potassium iridium sulfide (KIrS<sub>2</sub>) [No. 164], (11-20) slab, slab thickness = 3.7 Å
functional: HSE06
surface energy: 0.77 J/m²

indium monosulfide (InS), Sn on the In site in a sheet, substitution level 1/18
functional: optB86b-vdW
remark: doubtful
work function: 4.72 eV

HfMoSi4 [P4/mmm], (110) surface, 4.5 Å film
functional: HSE06
work function: 4.09 eV

ordered Ba<sub>0.75</sub>Ca<sub>0.25</sub> [No. 12], Hf on the Ca site, substitution level 1/8
functional: HSE06
substitution energy: 3.38 eV

Co-Pt-Cu compound Co<sub>2</sub>Pt<sub>3</sub>Cu [No. 123], (101) slab, slab thickness = 7.8 Å
functional: r2SCAN
mean distance to the nearest neighbour: 2.539 Å
distance between the film's outermost nuclei: 6.776 Å
shortest distance between two atoms: 2.395 Å

lanthanum lutetium oxide (LaLu<sub>3</sub>O<sub>6</sub>) [No. 8]
functional: HSE06
density: 9.087 g/cm³
mean distance to the nearest neighbour: 2.211 Å
lattice constant a: 13.30 Å
lattice constant b: 3.504 Å
lattice constant c: 6.651 Å
β of the conventional cell: 116.4 °

Rh2Al2Ge [P-3m1]
functional: r2SCAN
density of states within about 0.4 eV of the Fermi level: 0.388 states/eV per atom

Ge4STe3 [Cm], I substituting for Te (site 1 of 4), 1 in 12
functional: LDA
substitution energy: 0.21 eV

silver cadmium gallium telluride (AgCdGaTe<sub>3</sub>) [No. 8]
functional: MACE-MPA-0+D3(BJ) (machine-learned potential)
remark: without LO-TO splitting
highest zone-center phonon frequency: 206 cm⁻¹

Au2In3 [P63/mmc]
functional: r2SCAN
formation energy: -0.30 eV per atom

silver gallium aluminum selenide (Ag<sub>3</sub>Ga<sub>2</sub>AlSe<sub>6</sub>) [No. 82]
functional: HSE06
theoretical widest gap near the Fermi level: 1.672 eV
theoretical gap between filled and empty levels: 1.672 eV

ordered Hf<sub>0.6</sub>Ti<sub>0.4</sub>C [No. 12], Nb on the Ti site, substitution level 1/6
functional: optB88-vdW
remark: doubtful: it includes the strain energy of another functional's geometry
substitution energy: 0.22 eV

Lu2Zr2O7 [C2/m], (110) surface, 10.9 Å film
functional: r2SCAN
ionization potential: 6.82 eV

Zr-Ir-Pd compound ZrIr<sub>2</sub>Pd [No. 123], neutral Pd antisite on the Zr site, 32 atoms per supercell
functional: r2SCAN+SOC
density of states within about 0.4 eV of the Fermi level: 0.796 states/eV per atom

cesium platinum hydride (Cs<sub>2</sub>PtH<sub>4</sub>) [No. 136], (100) slab, slab thickness = 15.2 Å
functional: HSE06
electron affinity: 0.93 eV

strontium silver gallium sulfide (SrAg<sub>2</sub>GaS<sub>4</sub>) [No. 121]
functional: r2SCAN
formation energy: -0.97 eV per atom

hafnium cobalt arsenide (HfCo<sub>4</sub>As<sub>2</sub>) [No. 136], (100) slab, slab thickness = 10.4 Å
functional: r2SCAN
theoretical band gap: 0.00 eV

L12 Fe3Ga [Pm-3m]
functional: r2SCAN+rVV10
density of states within about 0.4 eV of the Fermi level: 0.438 states/eV per atom
spin polarisation near the Fermi level: -45.17 %
largest spin moment on one atom: 2.577 μB
observed: Fe3Ga (Fm-3m): ordered moment 2.18 μB (for Fe, 298 K, site D)

Hf2TaS4Se2 [P-1], Sb substituting for Se, 1 in 8
functional: r2SCAN+D3(BJ)
substitution energy: 2.57 eV

scandium hafnium nitride (ScHf<sub>2</sub>N<sub>3</sub>) [No. 164]
functional: r2SCAN
lattice constant a: 3.192 Å
lattice constant c: 7.822 Å
density: 10.68 g/cm³
mean distance to the nearest neighbour: 2.249 Å
shortest distance between two atoms: 2.240 Å

scandium chromium sulfide (Sc<sub>3</sub>CrS<sub>6</sub>) [No. 148]
functional: PBEsol+DMFT
largest lasting moment of a d shell in the paramagnet: 3.081 μB
largest instantaneous moment of a d shell: 3.297 μB

TiHf2NbO8 [Pmm2], Er substituting for Hf (site 2 of 2), 1 in 4
functional: HSEsol
net spin moment of the cell: 2.223 μB
largest spin moment on one atom: 2.959 μB

Mg6CuGa [Amm2], Li substituting for Mg (site 2 of 4), 1 in 24
functional: r2SCAN
substitution energy: -0.30 eV

neptunyl(VI) fluoride (NpO<sub>2</sub>F<sub>2</sub>) [No. 166], two-dimensional structure, 1 layer thick
functional: HISS
ionization potential: 11.00 eV

Zn2In2La2TeSe5 [Pm]
functional: HSE06
volume: 32.1 Å³ per atom

potassium lanthanum tantalum oxide (KLa<sub>2</sub>TaO<sub>6</sub>) [No. 146], Ba on the K site, substitution level 1/4
functional: PBEsol
substitution energy: -0.65 eV

Y-Co-Ir-Rh compound Y<sub>2</sub>CoIr<sub>2</sub>Rh [No. 12]
functional: PBEsol
formation energy: -0.66 eV per atom

Sr2Mg5In3 [P-4m2], neutral Sr interstitial, 30-atom cell, from the pure elements
functional: optB88-vdW
remark: doubtful: it includes the strain energy of another functional's geometry
formation energy: 0.35 eV

Ca-Mg-Cu compound CaMg<sub>2</sub>Cu<sub>2</sub> [No. 36], (110) slab, slab thickness = 8.1 Å
functional: PBEsol
work function: 3.51 eV

lithium antimonide (Li<sub>3</sub>Sb) [No. 71]
functional: PBEsol
theoretical band gap: 0.70 eV
observed: Li3Sb (hexagonal, P63/mmc): band gap 1.0 eV (n-type photocathode)

Pb<sub>7</sub>STe<sub>6</sub> [No. 2], neutral vacancy on the Pb sublattice (site 2 of 4), supercell size: 28 atoms, reference: pure elements
functional: rev-vdW-DF2
remark: doubtful: it includes the strain energy of another functional's geometry
formation energy: 2.10 eV

Sn4PtS8Se2 [P3m1], Bi substituting for Se (next to 3 Pt), 1 in 6
functional: rVV10
substitution energy: 0.63 eV